First-principles data

Formula & Case & Theory & Remark & Free energy difference at 25 °C between the two points that fix the ωB97M-V barrier (upper minus lower) [kJ/mol] \\
\hline
Si–O bond cleavage in Si(OSiH3)F2-OSiH3 (a cluster model of SiO2) by H3PO4 in aqueous solution & 4 further explicit waters, etchant at 1 mol/L, associative path & B3LYP-D4/C-PCM & this method missed its lab check & 52.1 \\
rupture of the Si–N linkage upon OH⁻ attack on SiF3–NHSiF3 (a molecular model of silicon nitride) in aqueous media & 3 further explicit waters, etchant at 1 mol/L, associative path & B3LYP-D4/C-PCM & this method missed its lab check; ωB97M-V's Si-N barriers are far below those from measured etch rates & 82.2 \\
neutral hydrolysis in water of the Si–C linkage in SiF3–C2H5 (cluster model of a low-k film as made or after plasma exposure) & 3 further explicit waters, in pure water, associative path & B3LYP-D4/C-PCM & this method missed its lab check & 154.7 \\
Si–O bond cleavage in Si(OH)3-OSi(OH)2F (a cluster model of SiO2) by HF in aqueous solution & 3 further explicit waters, etchant at 1 mol/L, associative path & B3LYP-D4/C-PCM & this method missed its lab check & 47.9 \\
Si–Cl bond scission via acid hydrolysis with H3O⁺(aq) in the post-halogen-etch silicon model cluster Si(SiH3)3–Cl & 6 further explicit waters, etchant at 1 mol/L, direct path with no adduct & B3LYP-D4/C-PCM & this method missed its lab check; probably too high, as the hydronium must stay beside the bond & 55.7 \\
the aqueous cleavage of the Si-Si bond of SiH(SiH3)2-SiH3 (a cluster model of silicon) by HF & 4 further explicit waters, etchant at 1 mol/L, associative path & B3LYP-D4/C-PCM & this method missed its lab check & 139.4 \\
Ga-O bond breaking by HF(aq) plus H3O⁺(aq) in Ga2O3 modeled as a Ga(OH)F(H2O)-OGa(OH)2(H2O) cluster & 3 further explicit waters, etchant at 1 mol/L, its parts already together, a path on which the metal first binds the new group & B3LYP-D4/C-PCM & this method missed its lab check; the metal has fewer neighbors than in many solids, so may react far more easily than its film; the metal may hold too few waters; ωB97M-V's barriers on metals are below measured ones; forms with a further bridge, which can be much lower, were left out & 26.8 \\
the aqueous cleavage of the Si-P bond of Si(OH)3-PH2 (a cluster model of phosphorus-doped silicon) by OH⁻ & 3 further explicit waters, etchant at 1 mol/L, associative path & B3LYP-D4/C-PCM & this method missed its lab check & 67.2 \\
oxidation of the Si-Si bond in the silicon cluster model SiH(OH)2-SiH3 by aqueous H2O2/NH3 & 3 further explicit waters, etchant at 1 mol/L, its parts already together, multistep oxidation & B3LYP-D4/C-PCM & this method missed its lab check & 41.1 \\
cleavage of the Zr–O bond by aqueous OH⁻ in the Zr(OH)3-OZr(OH)3 cluster model of ZrO2 & 4 further explicit waters, etchant at 1 mol/L, hydrolysis & B3LYP-D4/C-PCM & this method missed its lab check; the metal has fewer neighbors than in many solids, so may react far more easily than its film; the metal may hold too few waters; ωB97M-V's barriers on metals are below measured ones; forms with a further bridge, which can be much lower, were left out & 39.9 \\
water attack on cluster-modeled WO3 (WO2(OH)-OWO2OH) with W-O bond rupture in aqueous solution & 2 further explicit waters, in pure water, hydrolysis & B3LYP-D4/C-PCM & this method missed its lab check; rough, as its top isn't a saddle; the metal has fewer neighbors than in many solids, so may react far more easily than its film; the metal may hold too few waters; ωB97M-V's barriers on metals are below measured ones; forms with a further bridge, which can be much lower, were left out & 27.9 \\
Si-N cleavage reaction in the SiN_x wet etch by aqueous H3PO4 (model cluster Si(NH2)3-NH2) & 2 further explicit waters, etchant at 1 mol/L, associative path & B3LYP-D4/C-PCM & this method missed its lab check; ωB97M-V's Si-N barriers are far below those from measured etch rates & 33.8 \\
the aqueous cleavage of the Si-O bond of Si(OSi(OH)3)2(OH)-OSi(OH)3 (a cluster model of SiO2) by water (helped by H3PO4) & 3 further explicit waters, etchant at 1 mol/L, associative path & B3LYP-D4/C-PCM & this method missed its lab check & 61.4 \\
TiF3-NHTi(OH)3 + HF2⁻ reaction in water (Ti–N cleavage, cluster model of an oxidized Ti nitride surface) & 3 further explicit waters, etchant at 1 mol/L, a path on which the metal first binds the new group & B3LYP-D4/C-PCM & this method missed its lab check; the metal has fewer neighbors than in many solids, so may react far more easily than its film; the metal may hold too few waters; ωB97M-V's barriers on metals are below measured ones; forms with a further bridge, which can be much lower, were left out & 37.0 \\
the aqueous cleavage of the Si-Sb bond of SiF3-SbH2 (a cluster model of antimony-doped silicon) by OH⁻ & 3 further explicit waters, etchant at 1 mol/L, associative path & B3LYP-D4/C-PCM & this method missed its lab check & 29.4 \\
reaction in which H2O2 in water oxidizes the silicon–germanium bond of the SiGe model cluster Si(OH)3-Ge(SiH3)3 & 3 further explicit waters, etchant at 1 mol/L, multistep oxidation & B3LYP-D4/C-PCM & this method missed its lab check; ωB97M-V's barriers for Ge and SiGe are far above those from measured etch rates & 74.0 \\
cleavage of the Si–O bond by aqueous OH⁻ in the Si(OH)3-OSi(OSiH3)3 cluster model of SiO2 & 3 further explicit waters, etchant at 1 mol/L, associative path & B3LYP-D4/C-PCM & this method missed its lab check & 74.3 \\
Hf–O bond cleavage in Hf(OH)3-OHf(OH)3 (a cluster model of HfO2) by HF in aqueous solution & 1 further explicit water, etchant at 1 mol/L, a path on which the metal first binds the new group & B3LYP-D4/C-PCM & this method missed its lab check; the metal has fewer neighbors than in many solids, so may react far more easily than its film; the metal may hold too few waters; ωB97M-V's barriers on metals are below measured ones; forms with a further bridge, which can be much lower, were left out & 56.5 \\